{"compound": "VTl2CS", "space_group": "#187", "method": "RPBE", "magnetic moment [μB/atom]": 0.19}